Simulation summary

At the HSE level, ZnCdBe2Se4 [Amm2] shows a theoretical minimum direct band gap of 2.844 eV. At the PBE0 level, Zn2HgMgTe4 [P3m1] (-1% biaxial strain in the (0001) plane) shows a theoretical minimum direct band gap of 1.961 eV, a strain energy of 1.666 meV atom⁻¹ and an avg. in-plane stress (+ = tension) of -0.852 GPa. According to HISS+SOC, Mg4RbSb3 [P4/mmm] (at 2 GPa) has a theoretical minimum direct band gap of 1.447 eV. According to LDA, α-KHF2 [I4/mcm] has a theoretical minimum direct band gap of 7.324 eV. According to WC, Sr2CN2F2 [P-3m1] (+1% uniaxial strain along [1-100]) has a theoretical minimum direct band gap of 3.821 eV. At the HSE level, ordered PtI0.5Br1.5 [P1] (-1% biaxial strain in the (001) plane) shows a theoretical minimum direct band gap of 2.494 eV. According to vdW-DF-cx, PbSnBa2O6 [C2/m] (-1% uniaxial strain along [100]) has a theoretical minimum direct band gap of 0.506 eV. According to evGW@r2SCAN, PdSe2Br6 [P-1] (at 3 GPa) has a theoretical minimum direct band gap of 2.228 eV. According to HSEsol, Zr3S5Se [Cm] (on the lattice of Sn3S5Se) has a theoretical minimum direct band gap of 1.622 eV. According to HSE06+D3, Hf2PtS6 [P-3m1] (-2% uniaxial strain along [11-20]) has a theoretical minimum direct band gap of 2.285 eV, a strain energy of 4.378 meV atom⁻¹ and a uniaxial stress σ (positive in tension) of -3.234 GPa. At the HISS level, α-cristobalite GeO2 [P41212] (+2.25% uniaxial strain along [100]) shows a theoretical minimum direct band gap of 6.800 eV, a strain energy of 1.123 meV atom⁻¹ and a uniaxial stress σ (positive in tension) of 1.112 GPa. Measurements on unstrained GeO2 (rutile, P42/mnm) find a band gap of 4.68 eV. At the HISS level, ordered Hg0.75Zn0.25Te [Amm2] (at 2 GPa) shows a theoretical minimum direct band gap of 0.843 eV. According to HSE, ZnCu2SiSe2Te2 [Fmm2] has a theoretical minimum direct band gap of 1.075 eV. According to HSE, Zn7MgS6Se2 [P3m1] (on the lattice of CdZn7S6Se2) has a theoretical minimum direct band gap of 2.663 eV. According to GW (G0W0@PBEsol), double perovskite WCdBa2O6 has a theoretical minimum direct band gap of 4.788 eV. At the HSEsol level, SnPt3S8 [P-3m1] shows a theoretical minimum direct band gap of 1.737 eV.